Computed values

ordered MgS0.25Se0.25Te0.5 (space group Amm2); GGA-PBEsol; volume 28.5 Å^3/atom
Co2MnPd5 (space group Pm); r²SCAN; net magnetization 1.17 μB per atom
C2N3Nb3Ru2 (space group Amm2); LAK; near-Fermi-level density of states (DOS, window half-width ≈ 0.2 eV) 0.443 states/eV per atom
Mo4S3Se5 (space group Pm), +1% uniaxial strain along [100]; PET-OMAD-S+D3(BJ) (machine-learned potential); E_strained − E_unstrained 1.018 meV per atom; σ_uniaxial (tensile > 0) 1.823 GPa
copper germanium telluride (space group Imm2), biaxial ε∥ = -2%, (100) plane; GGA-PBEsol; near-Fermi-level density of states (DOS, window half-width ≈ 0.2 eV) 0.203 states/eV per atom; E_strained − E_unstrained 5.852 meV per atom; average in-plane normal stress (+ tensile, − compressive) -1.705 GPa
SSiTe3 (space group Cm); rev-vdW-DF2; density 5.276 g/cm3; average distance from each atom to its closest neighbor 2.601 Å; unit-cell parameter a 13.17 Å; b lattice parameter 3.914 Å; c 11.76 Å; conventional unit-cell parameter β 113.1 °
CoCuH4O4 (space group P-1); r2SCAN+rVV10; largest on-site spin moment 2.607 Bohr magnetons
Al2CuLiPd4 (space group R-3m); PET-OMat-S (machine-learned potential); elastic stiffness c11 205.7 GPa; elastic stiffness c12 114.6 GPa; elastic stiffness c13 84.66 GPa; elastic stiffness c33 236.1 GPa; elastic stiffness c44 20.33 GPa
Au2GeInLa2 (space group P3m1), +2% strain applied along the [1-100] axis; r²SCAN; unit-cell parameter a 4.696 Å; c 8.084 Å; density 9.385 g/cm3; average distance from each atom to its closest neighbor 2.873 Å; minimum first-shell distance around Au 2.730 Å; distance from Au to its farthest first-shell neighbor 2.780 Å
CaMg2Sb2 (space group P-3m1); LAK (remark: doubtful: it includes the strain energy of another functional's geometry); formation energy per atom -0.71 eV per atom
CoFe4O8Zn (space group F-43m); r²SCAN; largest on-site spin moment 4.130 Bohr magnetons
ordered MoS0.5Se1.5, freestanding sheet; GGA-PBEsol (remark: doubtful); IP 5.33 eV
Mo3ReS6Se2 (space group P3m1); PBE+D3(BJ); formation energy per atom -0.79 eV per atom
C7GeSi8 (space group P3m1), P = 1 GPa; LDA; near-Fermi-level density of states (DOS, window half-width ≈ 0.4 eV) 0.109 states/eV per atom
SrGa2P2 (space group P63/mmc); r²SCAN; elastic stiffness c33 138.4 GPa; elastic stiffness c44 51.74 GPa; Poisson's ratio (Hill) 0.190; vL (polycrystal) 5.710 km/s; aggregate shear-wave velocity VS 3.532 km/s; Debye characteristic temperature from elastic data 411.4 K
NbTa3Si4 (space group Pmm2); GGA-PBEsol; calculated energy gap 0.00 eV
Sn2Pb3Si3 (space group P3m1); RPBE; formation energy per atom 0.34 eV per atom
Se3SiZn (space group Cm), P = 1.5 GPa; HSE06@PBE (remark: doubtful: the step to a band edge, which was taken from another method's bands, may not hold here); calculated smallest direct gap 1.177 eV
GaInO3 (space group R3c), biaxial ε∥ = -1.5%, (0001) plane; GGA-PBEsol (remark: doubtful); directional harmonic mean hole mass ⟨1/mh*⟩⁻¹ 1.429 m0
lithium niobate-type zinc metagermanate, biaxial ε∥ = +1%, (0001) plane; HSE06@PBE; calculated energy gap 3.37 eV
ordered Cd0.75Zn0.25Te (space group Cm), biaxial ε∥ = +3%, (001) plane; r²SCAN; directional harmonic mean hole mass ⟨1/mh*⟩⁻¹ 0.274 m0; average in-plane normal stress (+ tensile, − compressive) 1.650 GPa
Nb3WO8 (space group C2/m), -1.5% biaxial strain in the (001) plane; r²SCAN; volume 11.4 Å^3/atom
Ge2RuSi2Zr (space group C2); r2SCAN+rVV10; volume 15.2 Å^3/atom
cubic silver niobate; GGA-PBEsol; density 6.740 g/cm3; average distance from each atom to its closest neighbor 2.135 Å; unit-cell parameter a 3.943 Å; min. NN distance for Ag 2.788 Å; vs expt.: a = 3.96 Å (cubic Pm-3m, 903 K); AgNbO3 (phase not stated): density 6.8 g/cm³ (theoretical (X-ray) density)
A15-type GeV3; r²SCAN (remark: doubtful: it includes the strain energy of another functional's geometry); formation energy per atom -0.38 eV per atom; vs expt.: formation enthalpy -141.2 kJ/mol (cubic, 298 K)
Al4Cu2NiRu (space group Pmmm); GGA-PBEsol; near-Fermi-level density of states (DOS, window half-width ≈ 0.2 eV) 0.350 states/eV per atom
CaPbZr2O6 (space group Amm2); GGA-PBEsol; calculated energy gap 3.22 eV
ordered In0.75Ga0.25Te0.25Se0.75 (space group P3m1), +1% strain applied along the [0001] axis; HSE06@PBE; calculated energy gap 1.00 eV
In3Mn2Rh2Sb (space group Pm), in the Mn2Rh2SbBi3 lattice; RPBE; net magnetization 0.00 μB per atom
α-molybdenum(VI) oxide (space group Pnma), shear strain of +3.6% between the [010] and [100] directions; rev-vdW-DF2; me* 0.94 m0
InGaAl4N6 (space group Cm), -1.6% biaxial strain in the (100) plane; HSE06@PBE; calculated smallest direct gap 3.739 eV
NSn (space group Fm-3m); r²SCAN; volume 14.3 Å^3/atom